First-principles data

orthorhombic tantalum silicide TaSi (Cmmm) / r²SCAN+rVV10 / DOS near E_F (about ±0.2 eV) 0.386 states/eV per atom / Fermi-surface average of v_F 8.822 10⁵ m/s
monoclinic hafnium vanadium ruthenium nitride Hf4VRuN4 (Cm) / DFT (PBEsol) / DOS near E_F (about ±0.2 eV) 0.459 states/eV per atom